Simulation summary

Calculations on SmSrNaO3 (Imm2) with DFT (r2SCAN) yield a formation energy from the elements of -2.9 eV atom⁻¹.
With DFT (r2SCAN), we obtain for V3OsBe8 (P3m1) a formation energy from the elements of -0.4 eV atom⁻¹.
Calculations on Ti2HfAgSe6 (P-31m) with DFT (r2SCAN) yield a formation energy from the elements of -1.2 eV atom⁻¹.
Calculations on Hf2MoC3 (P63/mmc) with DFT (r2SCAN) yield a formation energy from the elements of -0.8 eV atom⁻¹.
Calculations on V7HgAg8F48 (P2_1/m) with DFT (r2SCAN) yield a formation energy from the elements of -2.4 eV atom⁻¹.
With r2SCAN+rVV10, we obtain for AlAuTe2 (I-42d) a formation energy from the elements of -0.3 eV atom⁻¹.
With HSE06+D3, we obtain for PbMgGa2O4(OH)4 (P-1) a formation energy from the elements of -1.6 eV atom⁻¹.
Calculations on PtY2GeH (Amm2) with DFT (r2SCAN) yield a formation energy from the elements of -0.9 eV atom⁻¹.
With r2SCAN+rVV10, we obtain for TlCa4N (Cmcm) a formation energy from the elements of -0.7 eV atom⁻¹.
Measurements on InCl (P213) find a formation enthalpy of -44.5 kcal/mol (298 K). Calculations on InCl (Ibam) with r2SCAN+rVV10 yield a formation energy from the elements of -1.0 eV atom⁻¹.
With r2SCAN+rVV10, we obtain for Pb2Sc3N2 (P-3m1) a formation energy from the elements of -1.4 eV atom⁻¹.
With r2SCAN+rVV10, we obtain for ordered Hg0.5Zn0.5Br2 (I-4) a formation energy from the elements of -0.8 eV atom⁻¹.